Q: What does rev-vdW-DF2 give for Ta substituting for Bi (site 1 of 3) in nevskite (BiSe) in P-3m1 (1 in 18) (remark: doubtful: the moment doesn't fit the electron count, so bands are partly filled on this k-mesh)?
A: The cell spin magnetic moment is 1.752 Bohr magnetons and the highest spin moment of any atom is 0.797 Bohr magnetons.

Task: estimate the MS2 result for Cd incorporated on the Ge sublattice (Cd_{Ge}) in hexagonal germanium dioxide (16.7% Cd substitution).
Answer: cell spin magnetic moment 2 Bohr magnetons and highest spin moment of any atom 0.459 Bohr magnetons

Q: What does PBEsol give for Cd incorporated on the Tl sublattice (Cd_{Tl}) (site 1 of 4) in Tl4SiS4 in Cc (1 of 16 replaced) (remark: doubtful)?
A: The cell spin magnetic moment is 0.333 Bohr magnetons and the highest spin moment of any atom is 0.047 Bohr magnetons.

Task: estimate the PBEsol result for Au incorporated on the Zn sublattice (Au_{Zn}) in ZnN6 in C2 (12.5% Au substitution) (remark: doubtful: the cell isn't fully relaxed).
Answer: cell spin magnetic moment 1 Bohr magnetons and highest spin moment of any atom 0.345 Bohr magnetons

Task: estimate the optB86b-vdW result for Pb incorporated on the Tl sublattice (Pb_{Tl}) in ZrTl2Br6 in R-3 (1 of 8 replaced).
Answer: cell spin magnetic moment 0.996 Bohr magnetons and highest spin moment of any atom 0.191 Bohr magnetons

Q: What does rVV10 give for neutral antisite Mo on the Te sublattice (Mo_{Te}) (site 1 of 3) in Mo4SSe4Te3 in Cm (24-atom supercell)?
A: The cell spin magnetic moment is 1.972 Bohr magnetons and the highest spin moment of any atom is 1.049 Bohr magnetons.

Q: What does r2SCAN give for the neutral Te self-interstitial (Te_{i}) in Mo3S3Se2Te in P3m1 (36-atom supercell) (remark: doubtful)?
A: The cell spin magnetic moment is 0.115 Bohr magnetons and the highest spin moment of any atom is 0.035 Bohr magnetons.

Task: estimate the PBEsol result for a neutral Ga vacancy (V_{Ga}) (site 1 of 4) in AlGa2As3 in P3m1 (36-atom supercell).
Answer: cell spin magnetic moment 1 Bohr magnetons and highest spin moment of any atom 0.099 Bohr magnetons

Task: estimate the HSE06 result for Os substituting for Ru in BaRuO4F in C2/m (1 in 4).
Answer: cell spin magnetic moment 4 Bohr magnetons and highest spin moment of any atom 0.446 Bohr magnetons

Task: estimate the r2SCAN+D3(BJ) result for Ca incorporated on the Sc sublattice (Ca_{Sc}) (site 2 of 4) in Sc4Sr3O9 in R3 (1 of 8 replaced).
Answer: cell spin magnetic moment 1 Bohr magnetons and highest spin moment of any atom 0.255 Bohr magnetons

Q: What does TM give for Ir substituting for Cu in CuC2N3 in Cmcm (1 in 6)?
A: The cell spin magnetic moment is 1.999 Bohr magnetons and the highest spin moment of any atom is 1.230 Bohr magnetons.

Q: What does PBEsol give for Ti incorporated on the Bi sublattice (Ti_{Bi}) in Al4Bi2O9 in Pbam (1 of 4 replaced)?
A: The cell spin magnetic moment is 1 Bohr magnetons and the highest spin moment of any atom is 0.567 Bohr magnetons.

Task: estimate the r2SCAN result for a neutral W vacancy (V_{W}) in WZn2MgO6 in R3 (40-atom supercell).
Answer: cell spin magnetic moment 6 Bohr magnetons and highest spin moment of any atom 0.800 Bohr magnetons

Q: What does optB88-vdW give for Sn substituting for Bi in BaAgBiSe3 in P21/m (1 in 4) (remark: doubtful)?
A: The cell spin magnetic moment is 0.388 Bohr magnetons and the highest spin moment of any atom is 0.069 Bohr magnetons.

Task: estimate the PBEsol result for Li incorporated on the Cu sublattice (Li_{Cu}) (site 1 of 3) in gamma-copper molybdate in P-1 (1 of 6 replaced).
Answer: cell spin magnetic moment 2 Bohr magnetons and highest spin moment of any atom 0.574 Bohr magnetons

Task: estimate the r2SCAN+D3(BJ) result for P incorporated on the Se sublattice (P_{Se}) (site 2 of 5) in Al4Ga4Te3Se5 in P3m1 (1 of 20 replaced) (remark: doubtful: the moment doesn't fit the electron count, so bands are partly filled on this k-mesh).
Answer: cell spin magnetic moment 0.778 Bohr magnetons and highest spin moment of any atom 0.158 Bohr magnetons

Task: estimate the LDA result for the neutral Cl self-interstitial (Cl_{i}) in SnClBr in Pnma (24-atom supercell) (remark: doubtful).
Answer: cell spin magnetic moment 0.000 Bohr magnetons and highest spin moment of any atom 0.000 Bohr magnetons

Q: What does r2SCAN give for a neutral Ag vacancy (V_{Ag}) in AgCaF4 in C2/c (24-atom supercell)?
A: The cell spin magnetic moment is 1.001 Bohr magnetons and the highest spin moment of any atom is 0.295 Bohr magnetons.

Task: estimate the r2SCAN result for a neutral Ga vacancy (V_{Ga}) (site 2 of 2) in Ga4CdO7 in C2/c (24-atom supercell).
Answer: cell spin magnetic moment 3 Bohr magnetons and highest spin moment of any atom 0.790 Bohr magnetons

Q: What does r2SCAN give for neutral antisite Mn on the Pt sublattice (Mn_{Pt}) in PtMn3Nb2 in R-3m (24-atom supercell) (remark: doubtful)?
A: The cell spin magnetic moment is 22.75 Bohr magnetons.

Q: What does mTASK give for Cd substituting for Ga (4-fold site) in Ca2Ga2O5 in Ima2 (12.5% Cd) (remark: doubtful: the moment doesn't fit the electron count, so bands are partly filled on this k-mesh)?
A: The cell spin magnetic moment is 0.778 Bohr magnetons and the highest spin moment of any atom is 0.147 Bohr magnetons.

Q: What does mBJ give for Zn incorporated on the Si sublattice (Zn_{Si}) (site 1 of 2) in coesite (silica) (1 of 8 replaced)?
A: The cell spin magnetic moment is 2 Bohr magnetons and the highest spin moment of any atom is 0.714 Bohr magnetons.

Q: What does r2SCAN give for Sn incorporated on the Sb sublattice (Sn_{Sb}) (site 1 of 4) in Al8PAs3Sb4 in R3m (8.33% Sn substitution) (remark: doubtful)?
A: The cell spin magnetic moment is 0.293 Bohr magnetons and the highest spin moment of any atom is 0.041 Bohr magnetons.

Q: What does PBEsol+U give for Mn incorporated on the B sublattice (Mn_{B}) in zinc-blende boron arsenide (1 of 27 replaced)?
A: The cell spin magnetic moment is 4 Bohr magnetons and the highest spin moment of any atom is 3.968 Bohr magnetons.

Task: estimate the PBEsol result for Pb incorporated on the Lu sublattice (Pb_{Lu}) in LuLiC2O6 in R-3 (1 of 4 replaced).
Answer: cell spin magnetic moment 0.990 Bohr magnetons and highest spin moment of any atom 0.164 Bohr magnetons

Task: estimate the optB86b-vdW result for a neutral H interstitial in B-Ta2O5 in C2/c (28-atom cell) (remark: doubtful: the moment doesn't fit the electron count, so bands are partly filled on this k-mesh).
Answer: cell spin magnetic moment 0.778 Bohr magnetons and highest spin moment of any atom 0.240 Bohr magnetons

Q: What does r2SCAN give for Te incorporated on the Cu sublattice (Te_{Cu}) in Cu2AgPS4 in Pmn21 (1 of 8 replaced)?
A: The cell spin magnetic moment is 1 Bohr magnetons and the highest spin moment of any atom is 0.230 Bohr magnetons.

Q: What does r2SCAN+rVV10 give for Fe incorporated on the In sublattice (Fe_{In}) in CuAu-type copper indium sulfide (1 of 8 replaced)?
A: The cell spin magnetic moment is 5 Bohr magnetons and the highest spin moment of any atom is 3.598 Bohr magnetons.

Q: What does HSE06 give for a neutral Cl vacancy (V_{Cl}) (site 1 of 3) in molybdenum oxytrichloride (MoOCl3) in C2 (30-atom supercell)?
A: The cell spin magnetic moment is 7 Bohr magnetons.

Q: What does HSEsol give for Fe substituting for Ti in TiS in P63/mmc (1 in 18) (remark: doubtful: the cells may be in different spin or electronic states, so their differences needn't come from the stated change)?
A: The cell spin magnetic moment is 5.215 Bohr magnetons.

Q: What does rVV10 give for N substituting for O (site 4 of 6) in VO3 in C2/m (1 in 24) (remark: doubtful)?
A: The cell spin magnetic moment is 3 Bohr magnetons.

Q: What does r2SCAN+rVV10 give for Br substituting for Te (site 2 of 2) in WMoS2Te2 in P-3m1 (6.25% Br) (remark: doubtful)?
A: The cell spin magnetic moment is 0.140 Bohr magnetons and the highest spin moment of any atom is 0.033 Bohr magnetons.